First-principles data

We ran RPBE on the exchange of a solute Ge atom with a neighboring Mo vacancy in cubic Mo in Im-3m, no. 229 (migration path of 2.73 Å, initial-to-final site vector (0.5, 0.5, 0.5) in crystal coordinates) (remark: not checked against measurements) and found that its activation barrier for the jump is 0.25 eV.

We ran PBEsol on the exchange of a solute Fe atom with a neighboring Nb vacancy in cubic Nb in Im-3m, no. 229 (migration path of 2.86 Å, initial-to-final site vector (0.5, 0.5, 0.5) in crystal coordinates) (remark: not checked against measurements) and found that its activation barrier for the jump is 1.05 eV.